First-principles data

| Crystal | Space group | Theory | Bulk modulus [GPa] |
|---|---|---|---|
| Mg3CdTe4 | Cm | PET-OMAD-S (machine-learned potential) | 37 |
| Cu3Au-type Cu<sub>3</sub>Pd | - | GGA-PBEsol | 177 |